Computed values

Compound, Functional, Remark, Energy of dissociation at 0 K [eV]
gas-phase dissociation AlPhCl2⁺ → AlCl2 + Ph⁺, ωB97M-V//ωB97X-D3(BJ), not checked against measurements, 3.06